Simulation summary

Within vdW-DF-cx, Y₃GaN₄ (space group R-3m) (in the Y₃ScN₄ lattice) is found to have a calculated VBM–CBM gap of 0.71 eV.